DFT results

## Sc2TeS (P63/mmc), neutral O interstitial, 32-atom cell, from the pure elements
DFT-r2SCAN results
formation energy: -3.11 eV

## D019 InTi3 (P63/mmc), Nb at the In position (Nb_In), sublattice concentration 1/6
DFT (LDA) results
average DOS within approximately ±0.4 eV of the Fermi level: 1.327 states/eV per atom

## Al3Ga3ScN7 (R3m)
MACE-MPA-0 (machine-learned potential) results
Voigt–Reuss–Hill shear modulus: 127.1 GPa
Hill-averaged Young's modulus: 319.9 GPa
c11: 436.9 GPa
c12: 133.3 GPa
c13: 90.41 GPa
c33: 487.7 GPa

## NbMoN (P4/nmm), (100) surface, 9.2 Å film
HISS results
theoretical bandgap: 0.00 eV

## TiW2HfO8(0 0 1) surface (Immm), 10.3 Å thick
DFT-PBEsol results
remark: doubtful: this method may have relaxed the cell to another structure than the given one
average DOS within approximately ±0.2 eV of the Fermi level: 0.600 states/eV per atom

## Hf5C4N (C2/m), neutral interstitial O atom (O_i), pure-element reservoirs, 30-atom supercell
BEEF-vdW results
remark: doubtful: it includes the strain energy of another functional's geometry
formation energy: 1.40 eV

## YLuO4, (010)-oriented film, ~7 Å thick, indexed on the ordered crystal's axes
PBEsol+SOC results
conduction band minimum below the vacuum level: 1.57 eV

## ZnRhMg, (001)-oriented film, thickness: approx. 14 Å, indexing: ordered cell, substitution: Cd for outermost Mg
DFT-r2SCAN results
average DOS within approximately ±0.2 eV of the Fermi level: 0.423 states/eV per atom

## AgNbTaS4, neutral Nb vacancy (V_Nb) in a sheet, supercell of 28 atoms
DFT-PBEsol results
average DOS within approximately ±0.4 eV of the Fermi level: 0.475 states/eV per atom

## Ba2AgAuAs2 (P-6m2), (11-20) surface, 6.8 Å film
v2-sregTM results
conduction band minimum below the vacuum level: 3.59 eV

## MgZn3Ag2F10 (Cm)
DFT-PBEsol results
one-third of the trace of the high-frequency dielectric tensor: 2.720
n_∞ (orientational average): 1.649

## Ag3Rb2FrSb2 (R-3m), neutral Rb-on-Ag antisite defect (Rb_Ag), pure-element reservoirs, 32-atom supercell
r2SCAN-L results
remark: doubtful: it includes the strain energy of another functional's geometry
formation energy: 0.87 eV

## wurtzite zinc(II) selenide, Ta at the Zn position (Ta_Zn), x_Ta = 6.25%
DFT (LDA) results
net spin magnetic moment per cell: 2.926 Bohr magnetons
maximum atom-resolved spin moment: 2.060 Bohr magnetons

## 2H-tungsten disulphide, neutral interstitial Ar atom (Ar_i), W-rich environment, 24 atoms per supercell
r2SCAN+D3(BJ) results
formation energy: 3.54 eV

## AlNaSe2(0 0 1) surface (C2/m), 5.6 Å thick
DFT-PBEsol results
conduction band minimum below the vacuum level: 3.88 eV

## Ta2LaN4 (Cmcm), Hf at the La position (Hf_La), sublattice concentration 1/6
DFT-r2SCAN results
average DOS within approximately ±0.4 eV of the Fermi level: 0.174 states/eV per atom

## AlZr2C(11-20) surface (R-3m), 9.9 Å thick
r2SCAN+SOC results
average DOS within approximately ±0.2 eV of the Fermi level: 0.660 states/eV per atom

## NiPd2VGe2(1 0 0) surface (P21/m), 18.6 Å thick
r2SCAN+rVV10 results
average DOS within approximately ±0.2 eV of the Fermi level: 0.618 states/eV per atom

## MnSc2S4 (C2/m)
DFT-r2SCAN results
unit cell dimension a: 13.55 Å
unit-cell edge length b: 3.677 Å
c-axis lattice parameter: 6.417 Å

## TaCo8 (I4/mmm), (110) surface, 10.6 Å film
DFT-HSE06 results
average DOS within approximately ±0.2 eV of the Fermi level: 0.353 states/eV per atom
spin polarization near the Fermi level: -5.22 %
maximum atom-resolved spin moment: 1.897 Bohr magnetons

## SnCuAuAg(11-20) surface (P3m1), 6.3 Å thick
rev-vdW-DF2 results
vacuum work function: 4.57 eV

## Mo8TaTi3 (Immm)
DFT-PBEsol results
incompressibility: 222 GPa

## AlCo5NbTi (P4/mmm), neutral Al-on-Co antisite defect (Al_Co) (next to 8 Co and 4 Nb), pure-element reservoirs, 32-atom supercell
DFT-PBEsol results
formation energy: -0.76 eV

## TiAlPt10P2 (I4/mmm)
DFT-HSE06 results
average DOS within approximately ±0.4 eV of the Fermi level: 0.297 states/eV per atom